We ran optB88-vdW on neutral interstitial F in NaHgBiF6 in P3, #143 (27-atom host supercell) and found that its total magnetization of the cell is 1 Bohr magnetons and its largest local magnetic moment (spin contribution) is 0.552 Bohr magnetons.
When ordered Ga0.75Al0.25As0.5Sb0.5 in Cm, #8 is calculated with GGA-PBEsol, the calculated E_g is 0.00 eV.
When CsRbPbCd2Se4 in Cm is calculated with r²SCAN, the directionally averaged hole effective mass (harmonic mean) is 1.122 m_e and the Rb2PbCd2Se4–Cs2PbCd2Se4 mixing energy (C2/m endmembers as reference) is 2.143 meV atom⁻¹.
We ran LAK on a Nb atom occupying a Ta lattice site in AlB2-type tantalum diboride (substituted fraction x = 1/8) and found that its substitution energy E_sub is -0.39 eV.
When a neutral missing W atom (next to 3 Se and 3 Te) in ordered WS0.5SeTe0.5 in P3m1, #156 (24-atom host supercell) is calculated with DD-r2SCANH (remark: doubtful), the calculated gap between the highest occupied and lowest unoccupied levels is 0.119 eV and the total magnetization of the cell is 0.000 Bohr magnetons.
We ran r2SCAN+rVV10 on a neutral missing Be atom in BeNi2Si in P4/mmm, #123 (pure-element reservoirs, 32-atom supercell) and found that its defect formation energy is 1.47 eV.
We ran GGA-PBEsol on a Ba atom occupying a La lattice site in La2Pd4ZnAl3 in C222, #21 (substituted fraction x = 1/8) and found that its average DOS within approximately ±0.4 eV of the Fermi level is 0.687 states/eV per atom.
When a Ca atom occupying a Mg lattice site (6-fold site) in Mg2PdO4 in Imma, #74 (substituted fraction x = 1/16) is calculated with HSE, the calculated largest gap near E_F is 2.339 eV and the calculated gap between the highest occupied and lowest unoccupied levels is 2.339 eV.